Computed values

Calculations on single-layer NbOBr2 with the NbOI2-type structure (at -1% biaxial strain, uniform polarization reversal at fixed lattice) with r2SCAN (remark: not checked against measurements) yield a switching barrier of 7.95 meV per 8-atom cell.